hydroxylated α-cristobalite SiO2(101) (single silanols, 4.9 OH/nm²), band of the rock of CH3 bonded to C (mixed with the twist of CH2 bonded to C and Zn; 2 modes per cell) at the reacting site after the step Hf-O-H* + ZnEt2 → Hf-O-ZnEt* + C2H6 (earlier: HfCl4 binds at O-H and loses Cl as HCl, then H2O replaces the grafted group's Cl with OH, releasing HCl (three times)), 1.6 nm² per periodic cell / rev-vdW-DF2 (remark: such values missed their lab check in r2SCAN+rVV10; the product may have lower forms) / harmonic vibrational frequency (intensity-weighted average): 928 cm⁻¹